SnCuLa2O6 (P21/m) was studied in r²SCAN+U, where its total magnetic moment per atom equals 0.00 Bohr magnetons per atom.

Cu2BrCl (I-42d) was studied in hybrid DFT (HSE06), where its calculated energy band gap equals 2.31 eV.

GaPbCsTe3 (Cmcm) was studied in r²SCAN+rVV10, where its 5p-projected electron count per Cs site in the occupied bands equals 6.0, its occupied Cs 5p band center relative to the valence band maximum equals -8.85 eV, its 6s-projected electron count per Pb site in the occupied bands equals 1.9, its occupied Pb 6s band center relative to the valence band maximum equals -7.26 eV, its 6p-projected electron count per Pb site in the occupied bands equals 1.8 and its 4s-projected electron count per Ga site in the occupied bands equals 1.2.

Within DFT (r2SCAN), InIr3Mg2 (Cmmm) is found to have a size of the In NMR quadrupolar coupling CQ of 62.5 MHz and an In NQR frequency ν_NQR (highest line) of 9.86 MHz.